First-principles data

At the PET-OMat-S (machine-learned potential) level, gallium on the scandium site (Ga_Sc) (next to 2 As, 3 Sb and 1 Te) in Sc4Sb2AsTe (space group #10) (1 in 16) shows an energy of substitution of 2.56 eV.

At the MACE-MPA-0+D3(BJ) (machine-learned potential) level, Ge substituting for Ga in MgGaAlO4 (space group C2/m) (1 in 6) shows an energy of substitution of 1.71 eV.

At the PET-OMat-S (machine-learned potential) level, tellurium on the iodine site (Te_I) in cesium magnesium iodide (space group #194) (1 in 18) shows an energy of substitution of 2.00 eV.

According to PET-OMat-S (machine-learned potential), As substituting for Bi in rhombohedral Bi (space group R-3m) (1 in 32) has an energy of substitution of 0.04 eV.

At the SevenNet-0 (machine-learned potential) level, yttrium on the platinum site (Y_Pt) in sudovikovite (platinum diselenide) (1 in 9) (remark: doubtful: it includes the strain energy of another functional's geometry) shows an energy of substitution of -2.65 eV.

At the DFT-PBEsol level, gold on the ruthenium site (Au_Ru) (next to 3 Pt and 9 Ru) in Ru5Pt (space group #189) (1 in 30) shows an energy of substitution of 1.49 eV.

According to rev-vdW-DF2, bismuth on the tin site (Bi_Sn) in AuSn2 (space group #15) (1 in 16) (remark: doubtful: it includes the strain energy of another functional's geometry) has an energy of substitution of 0.24 eV.

At the rev-vdW-DF2 level, bromine on the selenium site (Br_Se) (site 3 of 5) in HfZr2SSe5 (space group #156) (1 in 20) shows an energy of substitution of -0.27 eV.

According to DFT-PBEsol, aluminum at a substitutional site (Al_Nb) in niobium metal (1 in 32) has an energy of substitution of -0.78 eV.

According to AM05, Cd substituting for Zn (next to 3 Hf, 8 Ni and 3 Zn) in HfNi3Zn2 (space group P-3m1) (1 in 12) (remark: doubtful: it includes the strain energy of another functional's geometry) has an energy of substitution of 0.72 eV.

According to PET-MAD-S 1.6 (machine-learned potential), phosphorus on the sulfur site (P_S) (site 3 of 3) in platinum sesquisulfide (space group #12) (1 in 18) (remark: doubtful: it includes the strain energy of another functional's geometry) has an energy of substitution of 0.11 eV.

At the SOGGA11 level, Y substituting for Ba (next to 5 Ba and 4 Ga) in Ba4AuGa (space group P4/mmm) (1 in 16) (remark: doubtful: it includes the strain energy of another functional's geometry) shows an energy of substitution of 0.16 eV.

At the r2SCAN+D3(BJ)-ATM level, arsenic on the selenium site (As_Se) in ScAuSnS2Se (space group #63) (1 in 6) shows an energy of substitution of 1.45 eV.

According to DFT-PBEsol, silver on the strontium site (Ag_Sr) in ordered Sr0.75Ca0.25Se (space group #221) (1 in 12) has an energy of substitution of 5.37 eV.

At the MACE-MPA-0 (machine-learned potential) level, cobalt on the nickel site (Co_Ni) in Pd3Ni3In14 (space group #160) (1 in 6) shows an energy of substitution of 0.48 eV.

At the MACE-MPA-0 (machine-learned potential) level, arsenic on the silicon site (As_Si) in Pt5PbSi (space group #123) (1 in 4) shows an energy of substitution of 1.55 eV.

At the r2SCAN+SOC level, hafnium on the platinum site (Hf_Pt) (site 1 of 3) in platinum monosulfide (space group #84) (1 in 16) (remark: doubtful: it includes the strain energy of another functional's geometry) shows an energy of substitution of -1.47 eV.

According to r2SCAN+SOC, thallium on the aluminum site (Tl_Al) (site 2 of 2) in ordered In0.5Ga0.125Al0.375P (space group #8) (1 in 6) (remark: doubtful: it includes the strain energy of another functional's geometry) has an energy of substitution of 1.86 eV.

According to DFT-r2SCAN, bismuth on the antimony site (Bi_Sb) (next to 2 Sb and 4 Sn) in SnSb3 (space group #25) (1 in 24) (remark: doubtful: the cells may differ in a second way, such as a distortion that only some of them made, so their differences needn't come from the stated change) has an energy of substitution of 0.06 eV.

According to DFT-r2SCAN, hafnium on the molybdenum site (Hf_Mo) in C11b molybdenum digermanide (1 in 16) has an energy of substitution of -0.04 eV.

According to DFT-r2SCAN, hafnium on the vanadium site (Hf_V) in B2 VRu (1 in 16) has an energy of substitution of -0.51 eV.

At the DFT-HSE06 level, lead on the gallium site (Pb_Ga) (site 2 of 2) in Ga2Al3BAs6 (space group #6) (1 in 4) (remark: doubtful: it includes the strain energy of another functional's geometry) shows an energy of substitution of 2.29 eV.

According to DFT-r2SCAN, Mo substituting for Mn in YMnGe (space group Pnma) (1 in 8) (remark: doubtful: it includes the strain energy of another functional's geometry) has an energy of substitution of 0.82 eV.

According to vdW-DF2, cobalt on the copper site (Co_Cu) in Ba2IrCuO6 (space group #225) (1 in 4) (remark: doubtful: it includes the strain energy of another functional's geometry) has an energy of substitution of -1.51 eV.

At the MACE-MPA-0 (machine-learned potential) level, phosphorus on the sulfur site (P_S) (site 1 of 3) in ordered In3Se1.5S2.5 (space group #160) (1 in 10) shows an energy of substitution of 0.29 eV.

According to DFT-HSE06, Zr substituting for Nb (site 2 of 2) in Ta2Nb2TiC5 (space group R3m) (1 in 8) has an energy of substitution of -0.52 eV.

At the PBEsol+D3(BJ) level, Cd substituting for Ga (site 1 of 4) in Ga6P5Sb (space group Cm) (1 in 18) (remark: doubtful: it includes the strain energy of another functional's geometry) shows an energy of substitution of 1.17 eV.

According to DFT-r2SCAN, nitrogen on the oxygen site (N_O) (site 8 of 8) in HfNbTi2O8 (space group #25) (1 in 16) has an energy of substitution of 3.04 eV.

According to DFT-HSE06, indium on the gold site (In_Au) in BaAuSn3 (space group #107) (1 in 5) (remark: doubtful) has an energy of substitution of 1.11 eV.

According to revTPSS, gallium on the magnesium site (Ga_Mg) in BaMgH4 (space group #63) (1 in 8) (remark: doubtful: it includes the strain energy of another functional's geometry) has an energy of substitution of 2.74 eV.

At the DFT-HSE06 level, silver on the indium site (Ag_In) in CuIn2Bi2 (space group #15) (1 in 12) (remark: doubtful) shows an energy of substitution of 0.31 eV.

At the vdW-DF-cx level, niobium on the tantalum site (Nb_Ta) (site 5 of 5) in Ta5C2N3 (space group #8) (1 in 15) (remark: doubtful: it includes the strain energy of another functional's geometry) shows an energy of substitution of 0.03 eV.